Hf2MoFe3 [R-3m], neutral Hf-on-Fe antisite, 24-atom cell by r²SCAN (remark: not the ground state) -> mean outward shift of the defect site's first shell of neighbours 0.071 Å, largest shift of a host atom 0.093 Å